First-principles data

r²SCAN+rVV10 run on C₁₂H₁₆N₂O₂S [P1̄] finished: electron eff. mass (23° off the (100) normal) = 3.0 mₑ, conduction-band effective mass at 8° to the b direction = 6.5 mₑ, me* (5° from c*) = 24 mₑ
DFT (r2SCAN) run on TiIr₃Ga₂ [P4/mmm] finished: DOS(EF) (with SOC) = 0.31 per eV per atom